First-principles data

HSE06 predicts that the (110) surface of Nb2Co3Cu (Ama2) (8.5 Å film) has a vacuum work function of 3.94 eV.